Crystal, Symmetry, Theory, Remark, Total magnetic moment per atom [μB/atom]
tantalum niobium telluride (Ta7Nb11Te24), "Pm, #6", rev-vdW-DF2, -, 0.00
SnNb2O6, Pbcn, r2SCAN meta-GGA, -, 0.00
titanium tungsten oxide (TiW3O8), "P63mc, #186", r2SCANh, -, 0.00
sodium calcium nickel hydride (NaCa3Ni4H12), "Im-3m, #229", r2SCAN meta-GGA, the magnetic order is undecided, 0.00
barium lead fluoride (BaPbF6), "R-3, #148", r2SCAN meta-GGA, -, 0.00
tetragonal BaC2, -, r2SCAN+rVV10, -, 0.00
Ti4AlSiN2, "Amm2, #38", r2SCAN meta-GGA, the magnetic order is undecided, 0.00
Pd5AgHg2 intermetallic, "P4/mmm, #123", r2SCAN meta-GGA, -, 0.00
magnesium indium aluminum oxide (MgInAlO4), "P2/m, #10", r2SCAN meta-GGA, -, 0.00
Te3Se3, R-3, r2SCAN+rVV10, -, 0.00
RuOsIr4Zn2Ga4Ge4, "Pnn2, #34", r2SCAN meta-GGA, -, 0.00
ScMg3B8, P6/mmm, r2SCAN meta-GGA, -, 0.00
In5Ta5O4(CN2)F20, "Cm, #8", HSE06 hybrid DFT, -, 0.00
potassium bismuth scandium sulfide (K3Bi2ScS6), "P-3m1, #164", r2SCAN+rVV10, -, 0.00
magnesium hafnium boride (MgHf3B8), "P6/mmm, #191", r2SCAN meta-GGA, -, 0.00
Li3CuS8, P21212, r2SCAN meta-GGA, -, 0.00